DFT results

Crystal, Symmetry, Theory, Remark, Result, experimental value
trigonal CaSb2O6(10-12)/orthorhombic InGaN2(010) [wurtzite (10-10)] stack, -, r2SCAN+rVV10, -, separation work 1.75 J/m²; shortest film–substrate distance 1.97 angstrom; interfacial dipole shift 0.574 eV, -
barium orthoarsenate, "R-3m, rhombohedral", r²SCAN, -, formation energy per atom -2.52 eV per atom, formation enthalpy -3421.7 kJ/mol (298.15 K)
"GaN–AlGaN (Al content 37.5%) heterointerface, (0001) orientation, at the in-plane lattice constant of Al0.75Ga0.25N", -, HSE06+SOC, this method failed a lab check: barrier for holes, band offset VBM(GaN) − VBM(Al0.375Ga0.625N) 0.350 eV, -
"hexagonal CdSe(10-10)/SiC(100) [F-43m] stack, coincidence cell 2", -, r2SCAN+rVV10, -, shortest film–substrate distance 2.05 angstrom; interfacial dipole shift -1.54 eV, -